Compound	System	Method	Remark	Result
the reaction CH2NC* → CH2* + CN* on Si-terminated Mo5Si3(110)	-	harmonic transition-state theory on r2SCAN+rVV10//rev-vdW-DF2	the same calculation in rev-vdW-DF2 missed its lab check on barriers	log10(kf/s⁻¹) at 200 °C 0.8; log10(kf/s⁻¹) at 300 °C 2.8; log10(kf/s⁻¹) at 400 °C 4.2; lg(k_rev/s⁻¹) at 300 °C, site-normalised, unit coverages -2.7
reaction MoH2Cp2* → MoHCp2* + H* on Mo(321) precovered with 10.8 O per nm²	1.67 nm² cell	harmonic transition-state theory on RPBE//rev-vdW-DF2	an adsorbate's ring lies on the surface, and has nearly left its metal; an adsorbed state may be short-lived; it may split as it lands; no saddle, as the path falls straight to the products; may be too fast, as any rise to the separated fragments isn't counted; the reactant is unbound in this method, so this means little	log10(kf/s⁻¹) at 200 °C 12.1; log10(kf/s⁻¹) at 300 °C 12.2; log10(kf/s⁻¹) at 400 °C 12.3
reaction Ru(tmm)(CO)3* → Ru(CH2C(CH)CH2)(CO)3* + H* on Al-terminated RuAl(100) precovered with 6.2 CH3 per nm²	1.61 nm² cell, tmm: trimethylenemethane	harmonic transition-state theory on RPBE//rev-vdW-DF2	the barrier may be too high, as the path starts above the reactants' lowest state; the barrier may be too low, as DFT didn't follow the whole path; may be too fast, as any rise to the separated fragments isn't counted; the reactant is unbound in this method, so this means little	log10(kf/s⁻¹) at 200 °C -12.2; log10(kf/s⁻¹) at 300 °C -7.7; log10(kf/s⁻¹) at 400 °C -4.5
reaction Al(C2H5)3* → Al(C2H5)2* + C2H5* on Al-terminated γ-TiAl(110) precovered with 7.3 Br per nm²	1.37 nm² cell	harmonic transition-state theory on rev-vdW-DF2	this method missed its lab check on clean surfaces' barriers; the surface itself rearranges; the layer has a lower arrangement that the search missed; the saddle has no imaginary mode on a rigid slab; may include a further rebuilding of the surface; the saddle is mainly another motion than the bond's breaking; may be too fast, as any rise to the separated fragments isn't counted	log10(kf/s⁻¹) at 200 °C 8.2; log10(kf/s⁻¹) at 300 °C 8.9; log10(kf/s⁻¹) at 400 °C 9.5
I transfer from adsorbed CH3CH2I to the surface, leaving adsorbed C2H5, on Rh(111) already bearing 1.9 MeCp ligands per square nanometer	1.57 nm² cell	harmonic transition-state theory on rev-vdW-DF2	this method missed its lab check on clean surfaces' barriers	log10(kf/s⁻¹) at 200 °C 9.7; log10(kf/s⁻¹) at 300 °C 10.3; log10(kf/s⁻¹) at 400 °C 10.7; lg(k_rev/s⁻¹) at 300 °C, site-normalised, unit coverages -1.1
reaction Ir(Cp)* + H* → Ir* + CpH* on Ir(100)	-	harmonic transition-state theory on optB88-vdW//rev-vdW-DF2	the same calculation in rev-vdW-DF2 missed its lab check on barriers; only an estimate, as no saddle converged	log10 of the forward rate constant in site⁻¹ s⁻¹ at 200 °C and unit coverages -10.5; log10 of the forward rate constant in site⁻¹ s⁻¹ at 300 °C and unit coverages -6.4; log10 of the forward rate constant in site⁻¹ s⁻¹ at 400 °C and unit coverages -3.6; lg(k_rev/s⁻¹) at 300 °C, site-normalised, unit coverages 0.3
reaction Pt(MeCp)* + O* → Pt(cyclo[C(CH2)CHCHCHCH])* + OH* on Pt(111)	-	harmonic transition-state theory on r2SCAN+rVV10//rev-vdW-DF2	the same calculation in rev-vdW-DF2 missed its lab check on barriers; the barrier may be too low, as DFT didn't follow the whole path	log10 of the forward rate constant in site⁻¹ s⁻¹ at 200 °C and unit coverages 2.6; log10 of the forward rate constant in site⁻¹ s⁻¹ at 300 °C and unit coverages 4.3; log10 of the forward rate constant in site⁻¹ s⁻¹ at 400 °C and unit coverages 5.5
elementary step O2* → 2O* on Ru(0001) with a Cl precoverage of 5.9 × 10¹⁴ atoms/cm²	1.02 nm² cell	harmonic transition-state theory on optB88-vdW//rev-vdW-DF2	the same calculation in rev-vdW-DF2 missed its lab check on clean surfaces' barriers	log10(kf/s⁻¹) at 200 °C 12.9; log10(kf/s⁻¹) at 300 °C 13.0; log10(kf/s⁻¹) at 400 °C 13.0; lg(k_rev/s⁻¹) at 300 °C, site-normalised, unit coverages -15.8
CH2* dissociating to CH* + H* on Al/Cu-terminated θ-CuAl2(101)	-	harmonic transition-state theory on rev-vdW-DF2	this method missed its lab check on barriers	log10(kf/s⁻¹) at 200 °C 1.8; log10(kf/s⁻¹) at 300 °C 3.7; log10(kf/s⁻¹) at 400 °C 5.1; lg(k_rev/s⁻¹) at 300 °C, site-normalised, unit coverages 5.8
*Al(C2H5)3 → *Al(C2H5)2 + *C2H5 on RhAl(110) (Al/Rh-terminated, Rh precoverage 15.8 nm⁻²)	1.01 nm² cell	harmonic transition-state theory on rev-vdW-DF2	this method missed its lab check on clean surfaces' barriers; an adsorbed state may be short-lived; it may split as it lands; may be too fast, as any rise to the separated fragments isn't counted	log10(kf/s⁻¹) at 200 °C 11.9; log10(kf/s⁻¹) at 300 °C 12.0; log10(kf/s⁻¹) at 400 °C 12.1
the reaction Ni(CH2CHCH2)(Cp)* → Ni(Cp)* + CH2CHCH2* on Ni-terminated δ-Ni2Si(100) (axes b < a < c) precovered with 7.6 H per nm²	1.05 nm² cell	harmonic transition-state theory on r2SCAN+rVV10//rev-vdW-DF2	the same calculation in rev-vdW-DF2 missed its lab check on clean surfaces' barriers; the layer rearranges into a higher form than its reference, and a lower one may exist; an adsorbate's ring lies on the surface, and has nearly left its metal; close to its periodic image, so may depend on the cell's size; a lower path may have been missed; only an estimate, as no saddle converged; may be too fast, as any rise to the separated fragments isn't counted	log10(kf/s⁻¹) at 200 °C 6.7; log10(kf/s⁻¹) at 300 °C 8.0; log10(kf/s⁻¹) at 400 °C 8.9
the reaction Ti(CH3NCH2)(N(CH3)2)* → Ti(N(CH3)2)* + CH3NCH2* on Si/Ti-terminated Ti5Si3(0001)	-	harmonic transition-state theory on RPBE//rev-vdW-DF2	the program warned about an electronic state	log10(kf/s⁻¹) at 200 °C 5.3; log10(kf/s⁻¹) at 300 °C 6.7; log10(kf/s⁻¹) at 400 °C 7.6; lg(k_rev/s⁻¹) at 300 °C, site-normalised, unit coverages 12.6
reaction SiFN(CH3)2* → SiN(CH3)2* + F* on Si-terminated ZrSi2(021) (axes c < a < b)	-	harmonic transition-state theory on RPBE//rev-vdW-DF2	the barrier may be too low, as DFT didn't follow the whole path	log10(kf/s⁻¹) at 200 °C 8.5; log10(kf/s⁻¹) at 300 °C 9.3; log10(kf/s⁻¹) at 400 °C 9.9; lg(k_rev/s⁻¹) at 300 °C, site-normalised, unit coverages 5.0
the reaction SiHCl3* → SiCl3* + H* on Si-terminated CoSi2(111) precovered with 1.3 iPr-amd per nm²	1.49 nm² cell, iPr-amd: N,N'-diisopropylacetamidinate	harmonic transition-state theory on RPBE//rev-vdW-DF2	may be too fast, as any rise to the separated fragments isn't counted; the reactant is unbound in this method, so this means little	log10(kf/s⁻¹) at 200 °C -5.6; log10(kf/s⁻¹) at 300 °C -2.4; log10(kf/s⁻¹) at 400 °C -0.1
reaction CoCp2* → Co(cyclo[CCHCHCHCH])(Cp)* + H* on Co/Si-terminated CoSi(100) precovered with 5.1 CH3 per nm²	1.56 nm² cell	harmonic transition-state theory on rev-vdW-DF2	this method missed its lab check on clean surfaces' barriers; may be too fast, as any rise to the separated fragments isn't counted	log10(kf/s⁻¹) at 200 °C 12.4; log10(kf/s⁻¹) at 300 °C 12.5; log10(kf/s⁻¹) at 400 °C 12.6
reaction Ni(EtCp)2* → Ni(EtCp)* + (EtCp)* on Ni(111)	-	harmonic transition-state theory on rev-vdW-DF2	this method missed its lab check on barriers; only an estimate, as no saddle converged	log10(kf/s⁻¹) at 200 °C 7.3; log10(kf/s⁻¹) at 300 °C 8.1; log10(kf/s⁻¹) at 400 °C 8.7; lg(k_rev/s⁻¹) at 300 °C, site-normalised, unit coverages -7.0; log10 of the reactive sticking probability at 300 °C 0.0